DFT (r2SCAN) run on Pd2V3 in I4/mmm (remark: The state that began with all its spins parallel has lost its moments, and lies 16 meV per spin above this order in r2SCAN, which is far less than parallel spins do in the model. So its spins don't follow the model, and none of these values can be relied on) finished: Neel temperature = 335 K, Curie Weiss temperature = -343 K, fastest magnon speed = 66 km/s
DFT (r2SCAN) run on Mg3NiPt2 in Cmmm finished: field gradient Vzz (Pt) = 17.5 ×10²¹ V/m², field gradient's asymmetry (Pt) = 0.03
r2SCAN + SOC run on InMnPbBr5 in C2/c finished: orbital moments (spins along [1 0 0.12], Mn) = 0.015 μB, orbital moments (spins along b, Mn) = 0.014 μB
r2SCAN+rVV10 with HSE06 band edges run on P-4m2 InGaAs2(001) [zincblende (100)] on I-42d ZnGeAs2(100), fit 3 (remark: not checked against measurements) finished: valence offset (film less substrate) = -0.03 eV, conduction offset (film less substrate) = -0.49 eV
r2SCAN + SOC run on Zn2Cu2Ni5 in P-1 finished: magnetic anisotropy energy = 0.036 meV per magnetic atom
r2SCAN + SOC run on MnZr2 in P-3m1 finished: orbital moments (spins along c, Zr) = -0.012 μB, orbital moments (spins along a, Zr) = -0.009 μB
DFT (r2SCAN) run on calcium iridate in Cmcm finished: states at Fermi level with spin-orbit coupling = 0.28 per eV per atom
DFT (r2SCAN) run on InSr4Ge in C2/c finished: quadrupole coupling size (Ge) = 85.3 MHz, highest NQR line (Ge) = 14.2 MHz